First-principles data

We ran HSE on the F<sub>O</sub>–F<sub>O</sub> complex in rutile (titanium dioxide) (charge +1, spin 1/2, about C1 symmetry, nucleus: Ti with 6 O at 2.01 to 2.04 Å, with the most spin) (remark: not checked against measurements; this charge is never the stable one) and found that its quadrupole coupling eQVzz/h of ⁴⁷Ti is 36.9 MHz and its field-gradient asymmetry η is 0.07.

We ran r2SCAN on HSE06 geometries on an Os<sub>Ti</sub> center in tetragonal strontium titanate (I4/mcm) (charge -1, spin 1/2, about C4h symmetry, nucleus: Ti with 6 O at 1.85 to 2.02 Å, 3.87 Å from the atom with the most spin, mean of 2 alike) (remark: not checked against measurements; some of the distortion may be the host's own) and found that its quadrupole coupling eQVzz/h of ⁴⁷Ti is -11.4 MHz.

We ran PBEsol on HSE06 geometries on Mg on Hf's site next to Ti on Hf's site in monoclinic HfO2 (P21/c) (charge -1, spin 1/2, about C1 symmetry, nucleus: Ti with 7 O at 1.78 to 2.40 Å, part of the defect, 4.2 Å from the atom with the most spin) (remark: not checked against measurements; this charge is never the stable one) and found that its quadrupole coupling eQVzz/h of ⁴⁷Ti is -22.0 MHz.

When the C<sub>N</sub>–Ti<sub>Al</sub> complex in wurtzite aluminum nitride (charge +1, spin 1/2, about C3v symmetry, nucleus: Ti with 3 N at 1.92 Å and 1 C at 1.97 Å, part of the defect, 1.97 Å from the atom with the most spin) is calculated with PBEsol on HSE06 geometries (remark: not checked against measurements), the quadrupole coupling eQVzz/h of ⁴⁷Ti is 33.4 MHz.